1. Mn$_2$Fe$_3$Co$_2$ in Cm, No. 8, under +5.4% shear between [010] and [001]: r²SCAN magnetization M 2.7 μB per atom
2. ordered Cd$_{0.25}$Hg$_{0.25}$Zn$_{0.5}$Se$_{0.125}$S$_{0.875}$ in Pm, No. 6, under +4.5% shear between [010] and [001]: r²SCAN conduction-band effective mass 0.13 m0
3. Na$_4$CuCl$_5$ in R3m, No. 160: MACE-MPA-0 (machine-learned potential) V/N 28 Å³ per atom
4. Fr$_3$KBr$_4$ in Cmmm, No. 65, +3% [010] uniaxial strain, lateral dimensions fixed: v2-sregTM (remark: doubtful) harmonic mean of the directional hole effective masses 1.554 m0
5. ordered Ga$_{0.2}$Al$_{0.8}$N in Imm2, No. 44: PET-OMAD-S (machine-learned potential) compression modulus 192 GPa
6. Au$_2$InBi in P4/mmm, No. 123, -2.25% [100] uniaxial strain, lateral dimensions fixed: r²SCAN computed band gap E$_g$ 0.0 eV
7. PtAuSe2 in P2/m: MACE-MPA-0 (machine-learned potential) compression modulus 65 GPa
8. CdAc$_2$O$_4$ in I4/mmm, No. 139: GGA-PBEsol V/N 17 Å³ per atom
9. ordered Zr$_{0.5}$Ti$_{0.5}$PdSi in R3m, No. 160, (11$\bar{2}$0) biaxial strain, ε = +0.8%: DD-r2SCANH computed band gap E$_g$ 1.0 eV
10. HfZr$_2$NbS$_8$ in I4/mmm, No. 139: r²SCAN ΔE$_f$ -1.3 eV/atom
11. CaSc$_2$In$_4$ in I4/mmm, No. 139: GGA-PBEsol ΔE$_f$ -0.5 eV/atom
12. NaAg$_3$HfTe$_4$ in P$\bar{4}$3m, No. 215: GGA-PBEsol harmonic mean of the directional hole effective masses 0.458 m0